harmonic transition-state theory on RPBE//rev-vdW-DF2 predicts that the decomposition of surface-bound H2O to surface-bound OH and H on Mo(110) with 1.7 coadsorbed C6H6 per nm² (1.75 nm² of surface per periodic cell) (remark: any barrier to entering the layer is left out) has a log10 of the reactive uptake coefficient at 300 °C, excluding site blocking by the layer of -5.8.

harmonic transition-state theory on optB88-vdW//rev-vdW-DF2 predicts that the CH3CH(CH3)OH* → CH3C(CH3)OH* + H* step on the (111) facet of Ir precovered with 1.9 hfac per nm² (1.61 nm² cell, hfac: hexafluoroacetylacetonate) (remark: the same calculation in rev-vdW-DF2 missed its lab check on clean surfaces' barriers; the barrier may be too low, as DFT didn't follow the whole path; any barrier to entering the layer is left out; may be too fast, as any rise to the separated fragments isn't counted) has a log10 of the reactive uptake coefficient at 300 °C, excluding site blocking by the layer of 0.0.

harmonic transition-state theory on RPBE//rev-vdW-DF2 gives the reaction HCOOH* → CHOH* + O* on Rh(111) precovered with 2.5 Me-amd per nm² (1.57 nm² cell, Me-amd: N,N'-dimethylacetamidinate) (remark: the barrier may be too high, as the path starts above the reactants' lowest state; any barrier to entering the layer is left out) a log10 of the reactive uptake coefficient at 300 °C, excluding site blocking by the layer of -17.0.

harmonic transition-state theory on optB88-vdW//rev-vdW-DF2 gives H2O* dissociation to OH* and H* on the Ru(10-15) surface at a Cp precoverage of 1.8 nm⁻² (1.69 nm² of surface per periodic cell) (remark: the same calculation in rev-vdW-DF2 missed its lab check on clean surfaces' barriers; any barrier to entering the layer is left out) a log10 of the reactive uptake coefficient at 300 °C, excluding site blocking by the layer of -1.4.

harmonic transition-state theory on optB88-vdW//rev-vdW-DF2 gives the reaction SiH2I2* → SiHI2* + H* on Si-terminated C54-TiSi2(111) precovered with 3.7 N(CH3)2 per nm² (1.36 nm² cell) (remark: the same calculation in rev-vdW-DF2 missed its lab check on clean surfaces' barriers) a log10 of the reactive uptake coefficient at 300 °C, excluding site blocking by the layer of -6.9.

harmonic transition-state theory on r2SCAN+rVV10//rev-vdW-DF2 predicts that the MoO2Br2* → MoO2Br* + Br* step on Si-terminated t-MoSi2(112) at a N(CH3)2 precoverage of 4.0 nm⁻² (1.24 nm² of surface per periodic cell) (remark: the same calculation in rev-vdW-DF2 missed its lab check on clean surfaces' barriers; the saddle has no imaginary mode on a rigid slab; the surface itself rearranges; any barrier to entering the layer is left out; may be too fast, as any rise to the separated fragments isn't counted) has a log10 of the reactive uptake coefficient at 300 °C, excluding site blocking by the layer of 0.0.

harmonic transition-state theory on RPBE//rev-vdW-DF2 predicts that the reaction C6H6* → cyclo[CCHCHCHCHCH]* + H* on Si-terminated tetragonal WSi2(112) precovered with 14.5 Si per nm² (1.24 nm² of surface per periodic cell) (remark: the search may have missed a lower arrangement of the layer) has a log10 of the fraction of gas-phase collisions with the surface that lead to reaction at 300 °C of -11.1.

harmonic transition-state theory on RPBE//rev-vdW-DF2 predicts that the reaction Cu(hfac)(cod)* → Cu(CF3C(O)CC(CF3)O)(cod)* + H* on Al-terminated θ-CuAl2(001) precovered with 13.7 H per nm² (1.83 nm² cell, cod: 1,5-cyclooctadiene, hfac: hexafluoroacetylacetonate) (remark: the surface itself rearranges; the layer rearranges into a higher form than its reference, and a lower one may exist; may include a further rebuilding of the surface; may be too fast, as any rise to the separated fragments isn't counted) has a log10 of the reactive uptake coefficient at 300 °C, excluding site blocking by the layer of -34.3.

harmonic transition-state theory on RPBE//rev-vdW-DF2 gives MoF6* dissociation into MoF5* and F* on Si-terminated Mo3Si(110) with 17.7 preadsorbed Mo atoms per nm² (1.35 nm² of surface per periodic cell) (remark: no saddle, as the path falls straight to the products; may be too fast, as any rise to the separated fragments isn't counted) a log10 of the fraction of gas-phase collisions with the surface that lead to reaction at 300 °C of 0.0.

harmonic transition-state theory on r2SCAN+rVV10//rev-vdW-DF2 gives CO2* → CO* + O* on Ni/Si-terminated NiSi(111) with 8.6 CO per nm² already adsorbed (1.16 nm² of surface per periodic cell) (remark: the same calculation in rev-vdW-DF2 missed its lab check on clean surfaces' barriers; any barrier to entering the layer is left out) a log10 of the reactive uptake coefficient at 300 °C, excluding site blocking by the layer of -3.5.

harmonic transition-state theory on r2SCAN+rVV10//rev-vdW-DF2 gives the reaction Sc(Me-amd)3* → Sc(CH3NC(CH3)NCH2)(Me-amd)2* + H* on Al/Sc-terminated Al3Sc(111) precovered with 10.3 Sc per nm² (2.03 nm² cell, Me-amd: N,N'-dimethylacetamidinate) (remark: the same calculation in rev-vdW-DF2 missed its lab check on clean surfaces' barriers; the barrier may be too high, as the path starts above the reactants' lowest state; the surface itself rearranges; may be too fast, as any rise to the separated fragments isn't counted) a log10 of the fraction of gas-phase collisions with the surface that lead to reaction at 300 °C of 0.0.